Calculated properties

Within DFT-r2SCAN, Al2As2InSb [#156] is found to have a lowest optical phonon at the zone centre (negative if imaginary) of 44.83 cm⁻¹.
Within DFT-r2SCAN, ordered Cd0.5Hg0.25Zn0.25Te0.25Se0.5S0.25 [#6] is found to have an electron effective mass of 0.07 m_e.
Within DFT-r2SCAN, GaOPS3 [#1] (+1.2% uniaxial deformation along [001]) is found to have an energy relative to the unstrained cell of 0.311 meV/atom and a uniaxial stress, positive in tension of 0.397 GPa.
Within vdW-DF3-opt2, sodium metaborate (NaBO2) [#36] (+1.5% uniaxial deformation along [010]) is found to have an energy relative to the unstrained cell of 0.647 meV/atom and a uniaxial stress, positive in tension of 1.010 GPa.
GaAl5Sb5As [Cm] was studied in optB88-vdW, where its formation energy equals -0.31 eV/atom.
Within DFT-r2SCAN, AsBeNa [#187] is found to have a hole mass (harmonic mean over directions) of 0.538 m_e and an energy relative to the P63/mmc structure of 24.03 meV/atom.
Within evGW@r2SCAN, ordered Sc0.5Ga0.5N [#164] is found to have a calculated band gap of 1.71 eV.
BiAsO4 [I41/a] (-1.5% biaxial strain in the (110) plane, other dimensions held) was studied in DFT-HSE06, where its calculated band gap equals 4.44 eV.
Within DFT-PBEsol, NbCoNiAl [F-43m] is found to have a magnetic moment of 0.19 μB/atom.
BrClN [#2] (biaxially strained by +2.4% in the (100) plane) was studied in ωB97X, where its calculated band gap equals 8.16 eV.
Within DFT-PBEsol, CoCuTiW [#47] (remark: without LO-TO splitting) is found to have a highest zone-center phonon of 333 cm-1.
Within DFT (LDA), HfZrTiTe6 [P312] is found to have a volume of 26.8 Å³/atom.